Simulation summary

NbV3O10 (P-4m2); r2SCAN+rVV10; calculated density 3.76 g/cm3; energy relative to competing phases 91 meV atom⁻¹; cohesive energy E_c 6.08 eV atom⁻¹